Computed values

The O interstitial in diamond cubic elemental silicon in Fd-3m, #227 (charge 0, C2 symmetry, local vibrational mode: the highest of 2, an asymmetric Si-O-Si stretch) was studied in r2SCAN, where its harmonic wavenumber shift Δν on substituting ¹⁸O for ¹⁶O at the defect's oxygen site equals -53.2 cm⁻¹.
Within r2SCAN, the F–B complex (F_C–B_Si) in 4H-carborundum in P63mc, #186 (4H polytype, charge 0, Cs symmetry, local vibrational mode: the 2nd highest of 2, mainly a stretch of Si-F, in a phonon gap) (remark: its lab check passed, but had no case like this) is found to have an isotope shift of the harmonic wavenumber (¹³C in place of ¹²C at a nearby C) of -12.7 cm-1.
Within r2SCAN, the Nb–C complex (Nb_Hf–C_O) in baddeleyite-type hafnium(IV) oxide (charge -1, at a 4-fold site of O, C1 symmetry, local vibrational mode: the only one, mainly a stretch of Nb-C) (remark: its lab check passed, but had no case like this) is found to have a ¹²C→¹³C isotope shift of the harmonic frequency for the defect's C atom of -29.4 cm⁻¹.